HSEsol gives the (100) surface of ZrAg2 (space group I4/mmm) (8.8 Å film) a calculated bandgap of 0.0 eV. HSE06 gives Ag2SiTe3 (space group Cmc2_1) a calculated bandgap of 1.3 eV. DD-r²SCANH gives Fr2Li2ZnHgSe4 (space group C222) a calculated bandgap of 2.4 eV. HSE06 gives the (100) face of MoRu2Ni (space group Imm2) (4.1 Å thick) a calculated bandgap of 0.0 eV. HSE06 predicts that Ta5Te4 (space group I4/m) has a calculated bandgap of 0.0 eV. HISS gives the (010) face of Ca2LaTaO6 (space group C2/m) (8.8 Å thick) (remark: doubtful: the cells may differ in a second way, such as a distortion that only some of them made, so their differences needn't come from the stated change) a calculated bandgap of 4.3 eV. HSE06 predicts that the (100) face of CaAu2GaGe (space group P4/nmm) (6.4 Å thick) has a calculated bandgap of 0.0 eV. PBEsol gives FePtCu2 (space group P4mm) a calculated bandgap of 0.0 eV.